First-principles data

Formula; Space group; Functional; net spin moment [μ_B/atom]
Na4Li2Cu4SiTe7; C2221; HSEsol; 0.00